Simulation summary

We ran optB88-vdW//rev-vdW-DF2 on the surface reaction SiClF₂* → SiClF* + F* on the Si-terminated PtSi(011) surface (axes b < a < c) (remark: the same calculation in rev-vdW-DF2 missed its lab check) and found that its Ea from the adsorbed reactant is 0.65 eV.

When the surface dissociation step AlCl₃F* + * → AlCl₂F* + Cl* on Al/Rh-terminated RhAl(110) is calculated with RPBE//rev-vdW-DF2, the Ea from the adsorbed reactant is 0.56 eV.

We ran r2SCAN+rVV10//rev-vdW-DF2 on the reaction HCOOH* → COOH* + H* on Rh(111) precovered with 6.0 CO per nm² (1.01 nm² cell) (remark: the same calculation in rev-vdW-DF2 missed its lab check on clean surfaces' barriers; the slab's lower magnetic state isn't used) and found that its Ea from the adsorbed reactant is 0.49 eV and its reverse barrier referenced to the products adsorbed separately is 1.01 eV.

We ran optB88-vdW//rev-vdW-DF2 on *SiH₂Cl₂ → *SiH₂Cl + *Cl on NiSi₂(111) (Si-terminated) (remark: the same calculation in rev-vdW-DF2 missed its lab check) and found that its Ea from the adsorbed reactant is 0.60 eV and its ETS relative to the gas-phase reactant is 0.15 eV.

We ran RPBE//rev-vdW-DF2 on *SiH₂I → *SiHI + *H on TaSi₂(101̄2) (Si-terminated) and found that its Ea from the adsorbed reactant is 0.24 eV.

We ran RPBE//rev-vdW-DF2 on the reaction Ta((CH3)3CN)(NH3)* → Ta((CH3)3CNH)(NH2)* on N-terminated ε-TaN(10-11) (remark: a much lower path may exist) and found that its Ea from the adsorbed reactant is 0.67 eV.

When the surface dissociation step CH₃CH(CH₃)NHCCH* + * → CH₃CH(CH₃)NCCH* + H* on Co/Si-terminated CoSi(100) is calculated with rev-vdW-DF2 (remark: this method missed its lab check), the Ea from the adsorbed reactant is 0.85 eV and the ETS relative to the gas-phase reactant is -2.03 eV.

We ran rev-vdW-DF2 on SiCl₂I₂(ads) → SiCl₂I(ads) + I(ads) on Ni-terminated δ-Ni₂Si(100) (axes b < a < c) (remark: this method missed its lab check; the barrier may be too low, as DFT didn't follow the whole path) and found that its Ea from the adsorbed reactant is 0.25 eV and its ETS relative to the gas-phase reactant is -1.44 eV.

When the reaction cymene* → cyclo[C(C(CH3)2)CHCHC(CH3)CHCH]* + H* on Ru(0001) (cymene: p-cymene) is calculated with optB88-vdW//rev-vdW-DF2 (remark: the same calculation in rev-vdW-DF2 missed its lab check), the Ea from the adsorbed reactant is 0.17 eV and the ETS relative to the gas-phase reactant is -2.35 eV.

We ran RPBE//rev-vdW-DF2 on *AlFI → *AlF + *I on Al₃Ti(110) (Al-terminated) (remark: the top lies below the separated reactants or products) and found that its Ea from the adsorbed reactant is 0.21 eV.

When the reaction Al(CH2CHCH2)(N(CH3)2)2* → Al(N(CH3)2)2* + CH2CHCH2* on Al/Co-terminated CoAl(110) is calculated with optB88-vdW//rev-vdW-DF2 (remark: the same calculation in rev-vdW-DF2 missed its lab check; the program warned about an electronic state), the Ea from the adsorbed reactant is 0.59 eV.

When the surface step SiCl₂N(CH₃)₂(ads) → N(CH₃)₂(ads) + SiCl₂(ads) on CsCl-structured RuSi(110) with mixed Ru/Si termination is calculated with optB88-vdW//rev-vdW-DF2 (remark: the same calculation in rev-vdW-DF2 missed its lab check), the Ea from the adsorbed reactant is 0.88 eV.

We ran r2SCAN+rVV10//rev-vdW-DF2 on the reaction cyclo[C(CH3)N(CH3)SiN(CH3)]* → SiN(C(CH3)(NCH3))(CH3)* on Ir(111) (remark: the same calculation in rev-vdW-DF2 missed its lab check) and found that its Ea from the adsorbed reactant is 0.68 eV.

When the reaction Co(Me-amd)2* → Co(CH3NC(CH3)NCH2)(Me-amd)* + H* on Co(0001) (Me-amd: N,N'-dimethylacetamidinate) is calculated with RPBE//rev-vdW-DF2 (remark: the reactant is unbound in this method, so this means little), the Ea from the adsorbed reactant is 1.00 eV.

When *HCOOH → *COOH + *H over Mo(110) is calculated with optB88-vdW//rev-vdW-DF2 (remark: the same calculation in rev-vdW-DF2 missed its lab check), the Ea from the adsorbed reactant is 0.49 eV and the ETS relative to the gas-phase reactant is -1.23 eV.

When cleavage of hydrogen from surface-bound SiHBr₃, with SiBr₃ and H both staying adsorbed, on tetragonal WSi₂(112) terminated by silicon is calculated with optB88-vdW//rev-vdW-DF2 (remark: the same calculation in rev-vdW-DF2 missed its lab check), the Ea from the adsorbed reactant is 0.43 eV and the ETS relative to the gas-phase reactant is -0.19 eV.